{"formula": "Si(110) surface with H termination", "case": "neutral Bi atom on Si's site, 1.25 nm² cell", "xc": "r²SCAN+rVV10", "remark": "this method missed its lab check", "segregation energy from the sixth atomic layer to the top atomic layer (negative if favourable) [eV]": 0.09, "segregation energy from the sixth atomic layer to the second atomic layer (negative if favourable) [eV]": 0.02, "segregation energy from the sixth atomic layer to the third atomic layer (negative if favourable) [eV]": 0.01, "segregation energy from the sixth atomic layer to the fourth atomic layer (negative if favourable) [eV]": -0.02, "segregation energy from the sixth atomic layer to the top atomic layer, with that site's H gone to the gas as ½ H2 (negative if favourable) [eV]": -1.51}
{"formula": "clean In2O3(111) surface of the bixbyite phase", "case": "reaction In* + CH3COOH(g) → In(CH3COO)* + H* (on O) at a top In atom (originally bonded to 5 O), 1.78 nm² cell", "xc": "rev-vdW-DF2//r²SCAN+rVV10", "remark": "not checked against measurements; a state may be metastable", "reaction energy of the ligand's uptake [eV]": -1.79}
{"formula": "adlayer of CH3 on the Si termination of NiSi2(111)", "case": "1.15 nm² cell", "xc": "optB88-vdW//rev-vdW-DF2", "remark": "not checked against measurements; the surface itself rearranges", "mean adsorption energy per adsorbate (negative if bound) (8.7 per nm²) [eV]": -2.32, "mean adsorption energy per adsorbate (negative if bound) (9.5 per nm²) [eV]": -2.15}
{"formula": "α-cristobalite SiO2(101) surface with a single-silanol density of 4.9 nm⁻²", "case": "reaction O-GaEt2* → O-GaHEt* + CH2=CH2 (β-hydride elimination; following O-H* + GaEt3 → O-GaEt2* + C2H6; the grafted Ga is bonded to one O and one OH of the surface), 1.63 nm² cell", "xc": "RPBE//r²SCAN+rVV10", "remark": "not checked against measurements", "activation barrier [eV]": 1.80, "reverse barrier (from the adsorbed products) [eV]": 0.69}
{"formula": "otherwise H-passivated Si(001)-2×1 surface", "case": "reaction NH3(g) → NH2* + H* (dissociative adsorption) at neighbouring atoms of two dimers in one row (bare Si and bare Si), 2.36 nm² cell", "xc": "ωB97M-V//r²SCAN+rVV10", "remark": "not checked against measurements", "adsorption energy before reaction (negative if bound) [eV]": -1.65, "reaction energy (from the separated reactants to the product) [eV]": -2.88}
{"formula": "reaction [In(H2O)6]³⁺ + C7H5N2⁻ ⇌ [In(C7H6N2)(OH)(H2O)4]²⁺ + H2O in aqueous solution", "case": "ligand, in any protonation state: benzimidazole", "xc": "ωB97M-V/SMD//B3LYP-D4 with 12 explicit outer waters", "remark": "this method missed its lab check; the method's mean absolute error on like measurements is 1.8 log units", "log10 of the binding constant at 25 °C": 14.7, "standard Gibbs energy of reaction at 25 °C [kJ/mol]": -83.9}
{"formula": "SrTiO3 (perovskite, 4 f.u.) with Y-for-Sr substitution (×2) and Sr vacancy (×1)", "case": "lowest arrangement found, stress-free, space group Pm", "xc": "r²SCAN+rVV10", "remark": "not checked against measurements", "mean bond length of Y [Å]": 2.383, "shortest bond of Y [Å]": 2.279, "effective coordination number of Y": 7.9, "largest displacement of Y from its ideal site [Å]": 0.38, "mean bond length of Sr [Å]": 2.602, "shortest bond of Sr [Å]": 2.407}
{"formula": "monoclinic As2Se3", "sg": "P21/c, no. 14", "case": "Na_As defect, on the 4e site with 3 Se neighbours at a mean 2.42 Å", "xc": "HSE06", "remark": "a further charge may be stable", "highest stable charge [e]": 2, "lowest stable charge [e]": -2}